Simulation summary

Compound, Symmetry, Theory, Formation energy [eV per atom]
Ti2TaGeSi5, #5, optB88-vdW, -0.34
TiIr2In, #139, HSE06 hybrid DFT, -0.76
Ga5PAs3Sb, #160, DFT (PBEsol), -0.26
WRu2Ir, P4/mmm, RPA@r2SCAN, -0.17